Calculated properties

1. GaNaO8Si3 (space group P-1, No. 2): r2SCAN meta-GGA hole mass 2° off [111] 3.0 m₀, hole mass 17° off [10−1] 25 m₀, hole mass 13° off [1−11] 35 m₀
2. MgMn5O24P6Ti (space group P1, No. 1): r2SCAN+U [11−1] hole mass 11 m₀
3. BaMnS5Y2 (space group I4/mcm, No. 140): r2SCAN meta-GGA valence-band hole effective mass within the ab plane 2.8 m₀, hole mass parallel to the c-axis 2.0 m₀
4. BaHfLi2S4 (space group I-42m, No. 121): r2SCAN meta-GGA valence-band hole effective mass within the ab plane 1.3 m₀, hole mass parallel to the c-axis 1.0 m₀
5. CuNpO8Sc2 (space group C2/m, No. 12): r2SCAN meta-GGA (remark: Its Cu is formally divalent, but has no moment here. Opposed spins weren't tried, and may lie lower and have a far wider gap, so this state and its values may be false) b-axis hole effective mass 1.9 m₀, hole mass 9° off [101] 2.7 m₀, hole mass 5° off [10−1] 8.4 m₀
6. Ba5S4Te (space group C2/m, No. 12): r2SCAN+rVV10 b-axis hole effective mass 0.42 m₀, hole effective mass at 7° from the a axis 2.4 m₀, m* of holes at 7° from the normal to (001) 9.1 m₀
7. Sc4Te9Y2 (space group P-3c1, No. 165): r2SCAN+rVV10 valence-band hole effective mass within the ab plane 0.44 m₀, hole mass parallel to the c-axis 0.15 m₀
8. Na2O3Pb (space group C2/m, No. 12): r2SCAN meta-GGA hole effective mass at 9° from the a axis 3.9 m₀, b-axis hole effective mass 6.3 m₀, m* of holes at 9° from the normal to (001) 12 m₀
9. Cl8KPb2Sc (space group P2/m, No. 10): r2SCAN+rVV10 m* of holes at 15° from the normal to (001) 0.89 m₀, hole effective mass at 15° from the a axis 2.4 m₀, b-axis hole effective mass 4.1 m₀
10. Cs2P3Se6 (space group P21/c, No. 14): r2SCAN+rVV10 hole mass parallel to the c-axis 0.95 m₀, b-axis hole effective mass 3.3 m₀, hole effective mass along a* 19 m₀
11. CuMn2(PO4)3 (space group P-1): r2SCAN+U effective mass of holes at 19° to the ac-plane normal 16 m₀, hole mass 17° off [1−1−1] 33 m₀
12. C18H9Cl2N3O3 (space group P-1, No. 2): r2SCAN+rVV10 a-axis hole mass m_h,a 2.0 m₀, effective mass of holes at 7° to the b-axis 4.7 m₀
13. MnV(P2O7)2 (space group P1): r2SCAN+U hole mass 5° off [111] 4.9 m₀, hole mass 15° off [10−1] 18 m₀, hole mass 15° off [1−10] 33 m₀
14. PmInSnBr6 (space group P-31c): r2SCAN+rVV10 valence-band hole effective mass within the ab plane 0.71 m₀, hole mass parallel to the c-axis 1.0 m₀
15. Cl6CoHoTl (space group P312, No. 149): r2SCAN+U+rVV10 valence-band hole effective mass within the ab plane 1.8 m₀, hole mass parallel to the c-axis 0.84 m₀
16. C22H28Cl6O9 (space group R3m, No. 160): r2SCAN+rVV10 valence-band hole effective mass within the ab plane 13 m₀, hole mass parallel to the c-axis 17 m₀
17. Na2AmAtO6 (space group R-3): r2SCAN meta-GGA valence-band hole effective mass within the ab plane 6.6 m₀, hole mass parallel to the c-axis 12 m₀
18. BaHfGe2O7 (space group C2): r2SCAN meta-GGA hole mass 12° off [101] 1.4 m₀, b-axis hole effective mass 2.4 m₀, hole mass 12° off [10−1] 11 m₀
19. CsGe (space group I41/acd): r2SCAN meta-GGA valence-band hole effective mass within the ab plane 1.6 m₀, hole mass parallel to the c-axis 1.5 m₀
20. CsCuPaSe3 (space group Cmcm, No. 63): r2SCAN+rVV10 a-axis hole mass m_h,a 26 m₀
21. Br4I2Rb2U (space group C2/m, No. 12): r2SCAN+U hole effective mass m_h* at 18° from the (100) normal 5.3 m₀, b-axis hole effective mass 7.8 m₀, hole effective mass m_h* at 18° from [001] 9.2 m₀
22. Pa2O4Se (space group R-3m): r2SCAN meta-GGA valence-band hole effective mass within the ab plane 0.53 m₀, hole mass parallel to the c-axis 9.1 m₀
23. Si(NH3)2F4·2NH3 (space group Cmce, No. 64): r2SCAN+rVV10 hole mass parallel to the c-axis 2.5 m₀, a-axis hole mass m_h,a 12 m₀
24. C18H18BNO (space group P-1, No. 2): r2SCAN+rVV10 hole mass 12° off [110] 11 m₀, hole mass 12° off [1−10] 13 m₀